ZrMoSn2S4Se4 (P3m1) | HSE06 | calculated band gap 0.00 eV